Simulation summary

With DFT-r2SCAN, we obtain for a Zn atom (bonded to 3 O and 1 H; to 4 O without the defect; 2.02 Å from the defect) at an O vacancy holding one H (charge +1; as H on metal; the missing O was bonded to 4 Zn; nearest metals Zn at 2.0 Å, Zn at 2.0 Å, Zn at 2.0 Å, Zn at 3.0 Å and Zn at 3.4 Å) in a-InGaZnO (In:Ga:Zn = 1:1:4) (remark: such values missed their lab check; a learned potential made the glass) a ⁶⁷Zn C_Q of 37.6 MHz and an electric-field-gradient (EFG) asymmetry η of 0.72. Calculations on a Zn atom (bonded to 4 O; to 5 O without the defect; 3.65 Å from the defect) at an O vacancy (charge +2; the missing O was bonded to 1 Ga and 2 Zn; nearest metals Ga at 2.0 Å, Zn at 2.1 Å, Zn at 2.7 Å, Ga at 3.1 Å and Ga at 3.1 Å) in melt-quenched amorphous InGaZnO4 (quench rate 3 K/ps) with HSE06 on r2SCAN geometries (remark: such values missed their lab check; a learned potential made the glass; the structure isn't a minimum in HSE06; includes a lasting rearrangement of the glass) yield a ⁶⁷Zn C_Q of -11.2 MHz. Calculations on a Zn atom (bonded to 3 O and 1 H; to 4 O without the defect; 1.78 Å from the defect) at an O vacancy holding one H (charge -1; as H on metal; the missing O was bonded to 2 In and 1 Zn; nearest metals In at 1.6 Å, In at 1.8 Å, Zn at 2.3 Å, In at 3.2 Å and In at 3.3 Å) in a-InZnO (In:Zn = 1:1) with DFT-r2SCAN (remark: such values missed their lab check; a learned potential made the glass; the structure isn't a minimum in HSE06; it may ionize in a larger cell; metals trap two of the electrons, and in HSE06 such forms are almost never as stable as charge +1) yield a ⁶⁷Zn C_Q of 29.8 MHz and an electric-field-gradient (EFG) asymmetry η of 0.62. With LAK on r2SCAN geometries, we obtain for a Zn atom (bonded to 4 O; 2.62 Å from the defect) at an O vacancy holding one H (charge -1; as H on metal; the missing O was bonded to 2 Ga and 2 Zn; nearest metals Ga at 1.8 Å, Zn at 2.6 Å, Zn at 2.8 Å, Zn at 3.3 Å and Zn at 3.4 Å) in amorphous Ga-Zn oxide (Ga:Zn = 1:2) (remark: such values missed their lab check; a learned potential made the glass; metals trap two of the electrons, and in HSE06 such forms are almost never as stable as charge +1; includes a lasting rearrangement of the glass; the sign means little, as η is near 1) a ⁶⁷Zn C_Q of 24.9 MHz.